Simulation summary

Ta3Os5 (I4/mmm) / DFT (PBE) / E_form -0.1 eV atom⁻¹